| Formula | Space group | Case | Method | Remark | Result |
|---|---|---|---|---|---|
| hcp iron | - | - | PBEsol+DMFT | - | largest paramagnetic-state d-shell local moment at long times 0.325 μB; highest instantaneous on-site magnetic moment of the d electrons 1.855 μB |
| TiTaMo4 | #65 | neutral molybdenum vacancy defect (VMo) (site 2 of 2), 36-atom cell | PBEsol+DMFT | - | largest paramagnetic-state d-shell local moment at long times 0.110 μB; highest instantaneous on-site magnetic moment of the d electrons 1.768 μB |
| MnIr5Sn6 | P-62m | close pair | PBEsol+DMFT | - | largest paramagnetic-state d-shell local moment at long times 3.537 μB; highest instantaneous on-site magnetic moment of the d electrons 3.674 μB |
| MnAl3 | #139 | gallium-for-aluminum substitution (GaAl) (site 1 of 2), 1 in 27 | PBEsol+DMFT | - | largest paramagnetic-state d-shell local moment at long times 1.726 μB; highest instantaneous on-site magnetic moment of the d electrons 2.415 μB |
| SrMnSb2 (101) surface | #129 | 12.2 Å film | PBEsol+DMFT | not the ground state | largest paramagnetic-state d-shell local moment at long times 3.379 μB; highest instantaneous on-site magnetic moment of the d electrons 3.546 μB |
| MnRh | Pm-3m | Au substituting for Rh, 1 in 16 | PBEsol+DMFT | - | largest paramagnetic-state d-shell local moment at long times 3.779 μB; highest instantaneous on-site magnetic moment of the d electrons 3.910 μB |
| Co2Al3 | #139 | - | PBEsol+DMFT | - | largest paramagnetic-state d-shell local moment at long times 0.304 μB; highest instantaneous on-site magnetic moment of the d electrons 1.336 μB |
| HfWTi2O8 | #65 | neutral titanium vacancy defect (VTi), 24-atom cell | PBEsol+DMFT | - | largest paramagnetic-state d-shell local moment at long times 0.000 μB; highest instantaneous on-site magnetic moment of the d electrons 1.192 μB |
| Ta2TiSi3C6 | P3m1 | neutral Ti-on-Ta antisite (site 1 of 2), 36-atom cell | PBEsol+DMFT | - | largest paramagnetic-state d-shell local moment at long times 0.110 μB; highest instantaneous on-site magnetic moment of the d electrons 1.466 μB |
| HfVSi2O7 | C2 | neutral O vacancy (site 2 of 4), 33-atom cell | PBEsol+DMFT | - | largest paramagnetic-state d-shell local moment at long times 2.952 μB; highest instantaneous on-site magnetic moment of the d electrons 3.012 μB |
| Rb2PdAgF6 | I4/mmm | - | PBEsol+DMFT | - | largest paramagnetic-state d-shell local moment at long times 1.178 μB; highest instantaneous on-site magnetic moment of the d electrons 1.565 μB |
| CsLiMnTe2 | #119 | chromium-for-manganese substitution (CrMn), 1 in 5 | PBEsol+DMFT | not the ground state | largest paramagnetic-state d-shell local moment at long times 4.779 μB; highest instantaneous on-site magnetic moment of the d electrons 4.804 μB |
| HfNiP | #62 | - | PBEsol+DMFT | - | largest paramagnetic-state d-shell local moment at long times 0.029 μB; highest instantaneous on-site magnetic moment of the d electrons 0.988 μB; quasiparticle mass enhancement 1/Z 1.090 |
| Fe2PtPdNi2 | #123 | - | PBEsol+DMFT | - | largest paramagnetic-state d-shell local moment at long times 2.641 μB; highest instantaneous on-site magnetic moment of the d electrons 2.835 μB |
| V3Ir4Al8 | #221 | neutral aluminum self-interstitial (Al_i), 30-atom cell | PBEsol+DMFT | - | largest paramagnetic-state d-shell local moment at long times 2.529 μB; highest instantaneous on-site magnetic moment of the d electrons 2.905 μB |
| HfNi4Ga3 | #123 | - | PBEsol+DMFT | - | largest paramagnetic-state d-shell local moment at long times 0.045 μB; highest instantaneous on-site magnetic moment of the d electrons 0.994 μB; quasiparticle mass enhancement 1/Z 1.210 |
| Cs2KVCl6 | #225 | - | PBEsol+DMFT | - | largest paramagnetic-state d-shell local moment at long times 2.010 μB; highest instantaneous on-site magnetic moment of the d electrons 2.230 μB |
| InNiSb | #216 | neutral antimony vacancy defect (VSb), 24-atom cell | PBEsol+DMFT | - | largest paramagnetic-state d-shell local moment at long times 0.060 μB; highest instantaneous on-site magnetic moment of the d electrons 0.960 μB |
| Ir2RhAl3 | P4/mmm | neutral Rh vacancy, 24-atom cell | PBEsol+DMFT | - | largest paramagnetic-state d-shell local moment at long times 0.061 μB; highest instantaneous on-site magnetic moment of the d electrons 1.120 μB |
| CaTi2O4 | #63 | - | PBEsol+DMFT | - | largest paramagnetic-state d-shell local moment at long times 0.224 μB; highest instantaneous on-site magnetic moment of the d electrons 1.335 μB |
| FeCo2Ge2 | #51 | antimony-for-germanium substitution (SbGe) (9-fold site), 25% Sb | PBEsol+DMFT | - | largest paramagnetic-state d-shell local moment at long times 2.003 μB; highest instantaneous on-site magnetic moment of the d electrons 2.398 μB |
| pyrite-type ruthenium(IV) oxide | - | - | PBEsol+DMFT | - | largest paramagnetic-state d-shell local moment at long times 0.529 μB; highest instantaneous on-site magnetic moment of the d electrons 1.676 μB |
| Fe5Ga2Al | I4/mmm | Sn substituting for Ga, 25% Sn | PBEsol+DMFT | - | largest paramagnetic-state d-shell local moment at long times 2.208 μB; highest instantaneous on-site magnetic moment of the d electrons 2.526 μB |
| CrTi2ZrN4 | #139 | - | PBEsol+DMFT | - | largest paramagnetic-state d-shell local moment at long times 2.658 μB; highest instantaneous on-site magnetic moment of the d electrons 2.996 μB |
| BaCrSeO6 | #5 | - | PBEsol+DMFT | - | largest paramagnetic-state d-shell local moment at long times 1.989 μB; highest instantaneous on-site magnetic moment of the d electrons 2.348 μB |
| Cr2ZnC | #194 | neutral carbon vacancy defect (VC), 32-atom cell | PBEsol+DMFT | doubtful: the result may owe much to the strain of another method's geometry | largest paramagnetic-state d-shell local moment at long times 0.623 μB; highest instantaneous on-site magnetic moment of the d electrons 2.108 μB |
| Ti3CN2 | #129 | - | PBEsol+DMFT | - | largest paramagnetic-state d-shell local moment at long times 0.094 μB; highest instantaneous on-site magnetic moment of the d electrons 1.471 μB; quasiparticle mass enhancement 1/Z 1.159 |
| copper(II) hexafluorozirconate (001) surface | #12 | 8.3 Å film | PBEsol+DMFT | - | largest paramagnetic-state d-shell local moment at long times 0.974 μB; highest instantaneous on-site magnetic moment of the d electrons 0.990 μB |
| vanadium | #229 | - | PBEsol+DMFT | - | largest paramagnetic-state d-shell local moment at long times 0.340 μB; highest instantaneous on-site magnetic moment of the d electrons 1.930 μB; quasiparticle mass enhancement 1/Z 1.355 |
| β-chromium(III) arsenate | - | lead-for-chromium substitution (PbCr), 1 in 8 | PBEsol+DMFT | - | largest paramagnetic-state d-shell local moment at long times 2.956 μB; highest instantaneous on-site magnetic moment of the d electrons 3.084 μB |
| NiCuTe4 | #10 | - | PBEsol+DMFT | - | largest paramagnetic-state d-shell local moment at long times 0.106 μB; highest instantaneous on-site magnetic moment of the d electrons 1.020 μB; quasiparticle mass enhancement 1/Z 1.098 |
| XA-type Fe2CoSi (110) surface | - | 3.9 Å film | PBEsol+DMFT | - | largest paramagnetic-state d-shell local moment at long times 2.430 μB; highest instantaneous on-site magnetic moment of the d electrons 2.686 μB |